Simulation summary

Compound; Symmetry; experiment; Theory; Result
orthorhombic Na₂S (sodium sulfide); No. 62; Na2S (Fm-3m): formation enthalpy -364.8 kJ/mol (298 K); r²SCAN+rVV10; formation energy -1.24 eV per atom
Ba3Sr3Bi2N2; P63/mmc; -; G0W0 with the Wannier-Mott model (from r²SCAN); energy of the lowest direct exciton by G0W0 and the Bethe-Salpeter equation 1.48 eV